Calculated properties

TiP$_2$O$_6$F$_2$ in P-3, atomically thin sheet, 1-layer-thick film | rVV10 | formation energy from the elements: -2.63 eV/atom
Sc$_5$Bi$_3$S in P6$_3$/mcm | HSE06 | formation energy from the elements: -1.06 eV/atom
IrBr$_3$ in C2/m | rVV10 | formation energy from the elements: -0.57 eV/atom [observed: formation enthalpy -177.8 kJ/mol (298.15 K)]
Ca$_4$Cd$_3$HgGe$_4$ in I-42m | PET-OMat-S (machine-learned potential) | formation energy from the elements: -0.42 eV/atom
ordered Cr$_3$Sn$_{0.75}$Si$_{0.25}$ in Fm-3 | r²SCAN+rVV10 | formation energy from the elements: 0.30 eV/atom
Ir2Co2PbGeO12 in P31m | r²SCAN | formation energy from the elements: -1.05 eV/atom
SnReS3Se in C2/m | r²SCAN+D3(BJ) | formation energy from the elements: -0.29 eV/atom
ordered Ti$_5$Al$_{0.5}$Ga$_{0.5}$ in C2/m | OFR2 (remark: doubtful: it includes the strain energy of another functional's geometry) | formation energy from the elements: -0.18 eV/atom
Hf6NO in P-31c | HSE06 (remark: doubtful: it includes the strain energy of another functional's geometry) | formation energy from the elements: -1.20 eV/atom
D024 TiPt$_3$ in P6$_3$/mmc | PET-OMat-S (machine-learned potential) | formation energy from the elements: -0.87 eV/atom
K2LiAlP2 in Ibam | PET-OMAD-S (machine-learned potential) | formation energy from the elements: -0.66 eV/atom
TiRh$_3$ in P6$_3$/mmc | rev-vdW-DF2 (remark: doubtful: it includes the strain energy of another functional's geometry) | formation energy from the elements: -0.62 eV/atom